Computed values

## non-crystalline InGaZnO₄, O atom (neighbours Ga at 1.86 Å (which has 4 O), Ga at 1.90 Å (4 O), Ga at 2.00 Å (5 O)), melt-quench model no. 4, without defects
DFT (r2SCAN) results
remark: not checked against measurements; a learned potential made the glass
initial-state O 1s core-level binding energy shift relative to the O average in the defect-free film: 0.45 eV